compound & space group & method & result \\
\hline
SrBaB2O5 & P2_1/c, No. 14 & r²SCAN & energy above the convex hull 0.0 meV/atom; cohesive energy 6.39 eV/atom; crystal density 4.09 g/cm³ \\
Zr2HfN3 & P-3m1, No. 164 & r²SCAN & DOS at the Fermi level 0.32 per eV per atom \\
Sr3Mg2Au3In & Amm2 & r²SCAN & DOS at the Fermi level 0.56 per eV per atom \\
Mg14SiBi & Amm2 & r²SCAN & calculated band-gap energy (incl. SOC) 0.00 eV \\